Calculations on antisite Ga on the Cu sublattice (Ga_Cu) in monoclinic Cu2 Ga2 S1 Te3 in No. 5 (in the growth regime where the defect forms most readily) with r2SCAN+rVV10 with HSE06 band edges (remark: further charges may be stable) yield a formation energy with Fermi level at valence band top (charge +2) of 0.04 eV, a formation energy with Fermi level at valence band top (charge +1) of 0.93 eV and a formation energy with Fermi level at valence band top (charge 0) of 1.73 eV.

With r2SCAN with HSE06 band edges, we obtain for a Dy substitutional on Zr (Dy_Zr) in ferroelectric orthorhombic zirconia (in the growth regime where the defect forms most readily) a formation energy with Fermi level at valence band top (charge +1) of 1.21 eV, a formation energy with Fermi level at valence band top (charge 0) of 1.89 eV and a formation energy with Fermi level at valence band top (charge -1) of 2.62 eV.

With r2SCAN+rVV10 with HSE06 band edges, we obtain for a vacancy on the Mg sublattice (V_Mg) in monoclinic C12H10MgO5S in No. 15 (in equilibrium with the competing phases the host would decompose into) (remark: further charges may be stable) a formation energy with Fermi level at valence band top (charge -2) of 7.56 eV.

Calculations on the Zr self-interstitial (Zr_i) in monoclinic O6 Si2 Zr1 in No. 15 (in the growth regime where the defect forms most readily) with r2SCAN with HSE06 band edges yield a formation energy with Fermi level at valence band top (charge +4) of -11.71 eV, a formation energy with Fermi level at valence band top (charge +3) of -8.94 eV, a formation energy with Fermi level at valence band top (charge +2) of -5.07 eV, a formation energy with Fermi level at valence band top (charge +1) of -0.33 eV, a formation energy with Fermi level at valence band top (charge 0) of 5.15 eV and a formation energy with Fermi level at valence band top (charge -1) of 11.09 eV.

Calculations on a Si substitutional on B (Si_B) in rhombohedral neodymium gallium borate in No. 155 (Wyckoff 9e, fractional coordinates (0.44, 0, 0.5), defect formation energy minimized over allowed chemical potentials) with r2SCAN with HSE06 band edges (remark: further charges may be stable) yield a formation energy with Fermi level at valence band top (charge +1) of -1.96 eV and a formation energy with Fermi level at valence band top (charge -1) of 7.88 eV.

With r2SCAN+rVV10 with HSE06 band edges, we obtain for a vacancy on the Cd sublattice (V_Cd) in tetragonal Cd3 Mg2 Se5 in No. 119 (Wyckoff 4e, fractional coordinates (0, 0, 0.2), defect formation energy minimized over allowed chemical potentials) a formation energy with Fermi level at valence band top (charge +4) of 2.01 eV, a formation energy with Fermi level at valence band top (charge +3) of 1.41 eV, a formation energy with Fermi level at valence band top (charge +2) of 1.24 eV, a formation energy with Fermi level at valence band top (charge 0) of 2.56 eV, a formation energy with Fermi level at valence band top (charge -1) of 3.00 eV and a formation energy with Fermi level at valence band top (charge -2) of 4.29 eV.

With r2SCAN with HSE06 band edges, we obtain for C on Sb's site in DyPtSb in F-43m (in the growth that favours it most) a formation energy with Fermi level at valence band top (charge +1) of 5.69 eV, a formation energy with Fermi level at valence band top (charge 0) of 5.03 eV and a formation energy with Fermi level at valence band top (charge -1) of 5.04 eV.

With r2SCAN with HSE06 band edges, we obtain for Y on Tb's site in Rb2TbYO4 in P-3m1 (in the growth that favours it most) a formation energy with Fermi level at valence band top (charge 0) of -0.04 eV.

With r2SCAN with HSE06 band edges, we obtain for a N substitutional on Se (N_Se) in cubic Bi1 Rh1 Se1 in No. 198 (in the growth regime where the defect forms most readily) a formation energy with Fermi level at valence band top (charge +1) of 3.52 eV, a formation energy with Fermi level at valence band top (charge 0) of 3.89 eV and a formation energy with Fermi level at valence band top (charge -1) of 4.42 eV.

Calculations on Co on Sb's site in BaSb2B2O7 in R32 (in the growth that favours it most) with r2SCAN with HSE06 band edges yield a formation energy with Fermi level at valence band top (charge +2) of 2.46 eV, a formation energy with Fermi level at valence band top (charge +1) of 2.05 eV, a formation energy with Fermi level at valence band top (charge 0) of 2.21 eV, a formation energy with Fermi level at valence band top (charge -1) of 4.38 eV and a formation energy with Fermi level at valence band top (charge -2) of 8.04 eV.

With r2SCAN with HSE06 band edges, we obtain for a vacancy on the Ba sublattice (V_Ba) in tetragonal As1 Ba1 F1 Zn1 in No. 129 (in the growth regime where the defect forms most readily) a formation energy with Fermi level at valence band top (charge 0) of 2.44 eV, a formation energy with Fermi level at valence band top (charge -1) of 2.48 eV and a formation energy with Fermi level at valence band top (charge -2) of 2.63 eV.

With r2SCAN with HSE06 band edges, we obtain for a vacancy on the N sublattice (V_N) in α-strontium cyanamide in No. 62 (4c site (0.42, 0.25, 0.32), most favorable growth conditions for this defect) a formation energy with Fermi level at valence band top (charge +1) of -2.14 eV, a formation energy with Fermi level at valence band top (charge 0) of 1.44 eV, a formation energy with Fermi level at valence band top (charge -1) of 5.89 eV and a formation energy with Fermi level at valence band top (charge -2) of 11.13 eV.

With r2SCAN with HSE06 band edges, we obtain for the Na self-interstitial (Na_i) in cubic H6 Na2 Pt1 in No. 225 (in equilibrium with the competing phases the host would decompose into) a formation energy with Fermi level at valence band top (charge +1) of -3.07 eV and a formation energy with Fermi level at valence band top (charge 0) of 1.40 eV.

With r2SCAN+rVV10 with HSE06 band edges, we obtain for a vacancy on the Mg sublattice (V_Mg) in tetragonal Cd2 Hg1 Mg1 Se4 in No. 121 (in the growth regime where the defect forms most readily) (remark: further charges may be stable) a formation energy with Fermi level at valence band top (charge +4) of 1.21 eV, a formation energy with Fermi level at valence band top (charge +2) of 0.81 eV, a formation energy with Fermi level at valence band top (charge 0) of 1.68 eV and a formation energy with Fermi level at valence band top (charge -2) of 3.36 eV.

With r2SCAN with HSE06 band edges, we obtain for a Zr substitutional on Y (Zr_Y) in T-yttrium tantalate (in the growth regime where the defect forms most readily) a formation energy with Fermi level at valence band top (charge +1) of -3.85 eV, a formation energy with Fermi level at valence band top (charge 0) of 1.35 eV, a formation energy with Fermi level at valence band top (charge -2) of 12.37 eV and a formation energy with Fermi level at valence band top (charge -3) of 17.40 eV.

With r2SCAN with HSE06 band edges, we obtain for C on O's site in V2Te2O9 in P21/c (site 4e at 0.19 0.64 0.95, in the growth that favours it most) (remark: further charges may be stable) a formation energy with Fermi level at valence band top (charge -2) of 11.37 eV.